Simulation summary

Q: What does r²SCAN give for the (101) surface of Mn2Ga2Ge [C2/m]?
A: The surface energy is 1.0 J m-2.

Q: What does PBEsol give for a Sr₃Au₄Al₄(100) slab [No. 217]?
A: The surface energy is 1.0 J m-2.

Task: estimate the r²SCAN result for the (211) surface of Heusler ScPd2Al [Fm-3m] (remark: perhaps lowered by a distortion).
Answer: surface energy 1.6 J m-2

Q: What does r²SCAN give for a C15 HfFe₂(331) slab [No. 227]?
A: The surface energy is 2.8 J m-2.

Q: What does r²SCAN+rVV10 give for the (111) surface of BaCu2Te2 [Pnma]?
A: The surface energy is 0.6 J m-2.

Task: estimate the r²SCAN+rVV10 result for the (11-22) surface of Sc10Ga3Sb3 [P-62m].
Answer: surface energy 1.4 J m-2

Q: What does r²SCAN give for a Ru₂VGa(311) slab [No. 225]?
A: The surface energy is 3.1 J m-2.

Q: What does r²SCAN+rVV10 give for a wurtzite GaP(101̄0) slab?
A: The surface energy is 0.9 J m-2.
When GaP (zinc-blende, F-43m) is measured, the surface energy is 1.9 J/m² ((110) face).

Task: estimate the r²SCAN result for a FePd₆Au(100) slab [No. 123].
Answer: surface energy 1.7 J m-2

Task: estimate the r²SCAN result for the (010) surface of YRhZn2 [Cmcm].
Answer: surface energy 1.1 J m-2

Task: estimate the r²SCAN result for a Cu₄Ag(310) slab [No. 87].
Answer: surface energy 1.5 J m-2

Task: estimate the r²SCAN result for the (1-11) surface of MoIn3Al8Sb12 [P1].
Answer: surface energy 0.7 J m-2